Calculated properties

Formula; Space group; System; Method; Result
K2CaH4; I4/mmm; gap: HSE06, wavelength: 589, thickness: 500; r2SCAN with independent particles and HSE06's gap; "polarization anisotropy of the absorption onset 0.01 eV; absorption coefficient at 589 nm 0.00 per μm; maximum theoretical power conversion efficiency (PCE) of a solar absorber layer 500 nm thick 0.0 %; ion-clamped dielectric constant within the independent-particle approximation (IPA) 2.62; V-number 20.3"
Co14FeGe; P4/mmm, No. 123; (100) facet; r2SCAN meta-GGA; γ_surf 2.34 J/m²